{"formula": "PtNiGe2", "sg": "Pmn21", "case": "+2% uniaxial strain along [001]", "xc": "PBE", "volume per atom [Å³ per atom]": 16}